Computed values

At the r2SCAN meta-GGA level, HfRu3 (space group Pm-3m) shows a net magnetic moment μ of 0.0 μ_B/atom.
At the r2SCAN+rVV10 level, orthorhombic Sb2S3 shows a net magnetic moment μ of 0.0 μ_B/atom.
According to r2SCAN meta-GGA, Zr3Ti2Mn3 (space group Cm) has a net magnetic moment μ of 0.1 μ_B/atom.
According to r2SCAN meta-GGA, Cd7Cr22S40 (space group C2) has a net magnetic moment μ of 1.0 μ_B/atom.
At the r2SCAN+rVV10 level, Mn2Nb9S6 (space group P-62m) shows a net magnetic moment μ of 0.0 μ_B/atom.
According to r2SCAN+rVV10, Hf2SnO5 (space group Pca2_1) has a net magnetic moment μ of 0.0 μ_B/atom.
According to r2SCAN+rVV10, Ge2TeS6 (space group C2) has a net magnetic moment μ of 0.0 μ_B/atom.
According to r2SCAN meta-GGA, BiRuO3F2 (space group C2/c) has a net magnetic moment μ of 0.0 μ_B/atom.
At the r2SCAN meta-GGA level, YCuS2 (space group P2_1/c) shows a net magnetic moment μ of 0.0 μ_B/atom.
At the SCAN level, Cr3TiTe6 (space group P-31m) (remark: the magnetic order is undecided) shows a net magnetic moment μ of 1.0 μ_B/atom.
At the r2SCAN meta-GGA level, GaGe3N5 (space group P-6) shows a net magnetic moment μ of 0.0 μ_B/atom.
According to r2SCAN+U, Mn2FeWO6 (space group P1) has a net magnetic moment μ of 0.0 μ_B/atom.
At the r2SCAN meta-GGA level, Sc2Fe3Si3 (space group Im-3m) shows a net magnetic moment μ of 0.7 μ_B/atom.
At the r2SCAN meta-GGA level, MgSe (space group P4_2/mnm) shows a net magnetic moment μ of 0.0 μ_B/atom.
At the r2SCAN meta-GGA level, SrBi2NiSe5 (space group P2_1/m) (remark: the magnetic order is undecided) shows a net magnetic moment μ of 0.0 μ_B/atom.
According to r2SCAN+U+rVV10, Bi2CoSnO6 (space group R3) has a net magnetic moment μ of 0.0 μ_B/atom.
At the r2SCAN+U level, Ni3VO5 (space group P2_1/m) shows a net magnetic moment μ of 0.0 μ_B/atom.
At the r2SCAN meta-GGA level, LiSr3OsO6 (space group C2) shows a net magnetic moment μ of 0.0 μ_B/atom.
At the r2SCAN meta-GGA level, Ba2CuCoN2 (space group P21/m) shows a net magnetic moment μ of 0.0 μ_B/atom.
At the r2SCAN+rVV10 level, Al2MoSe4 (space group P1) shows a net magnetic moment μ of 0.0 μ_B/atom.
According to r2SCAN meta-GGA, Ba3CS (space group Pnma) has a net magnetic moment μ of 0.0 μ_B/atom.
At the r2SCAN+rVV10 level, ScCrTaO7 (space group P1) shows a net magnetic moment μ of 0.0 μ_B/atom.
According to r2SCAN+rVV10, W3RhP2 (space group Pmmn) has a net magnetic moment μ of 0.0 μ_B/atom.
At the r2SCAN meta-GGA level, Sr3NiZn2Sb4 (space group R-3m) (remark: the magnetic order is undecided) shows a net magnetic moment μ of 0.1 μ_B/atom.